DFT results

| Crystal | Space group | System | Theory | Remark | Result |
|---|---|---|---|---|---|
| interstitial Ta atom in amorphous hydrogenated silicon nitride, a-SiN:H, containing 20 at.% H | - | charge state +1, ground-state site in each structural model, averaged over models | DFT-r2SCAN | this method missed its lab check; the glass is a bond-switching model | nearest-neighbor distance of Ta 1.74 angstrom |
| Nb | Im-3m | substitutional Ta on the Nb site at the 1/2⟨111⟩ 71° mixed dislocation, dislocation with b = 1/2⟨111⟩ lying along ⟨111⟩ in the (110) slip plane, defect–image distance 8.5 Å along the line | DFT-PBEsol | - | d_NN(Ta) at the dislocation core 2.75 angstrom; Löwdin atomic charge of Ta at the dislocation core 0.09 e; distance of the lowest-energy site from the dislocation core centre 5.5 angstrom; percentage excess in Voronoi volume at its preferred site in the pristine core -1.7 % |